DFT results

[r²SCAN+rVV10] tetragonal BeCdGe2P4 in I-4, no. 82: formation enthalpy = -0.21 eV atom⁻¹